DFT results

1. free-standing (112) slab of tetragonal (P42/nmc) HfO2 with 8 cation layers, indexed with a = 3.6 Å, b = 3.6 Å, c = 5.2 Å, clean slab biaxially strained by +3%: r²SCAN+rVV10 (remark: not checked against measurements; it may have no barrier to the lower form; only metastable) effective coordination number in cation layer 1 (counted from the surface, mean of both faces) 4.9, effective coordination number in cation layer 2 (counted from the surface, mean of both faces) 7.4, effective coordination number in cation layer 3 (counted from the surface, mean of both faces) 6.7